Computed values

TiSSe (Cc, No. 9)
functional: DFT-r2SCAN
relative energy vs. I212121 ordering: -0.050 meV atom⁻¹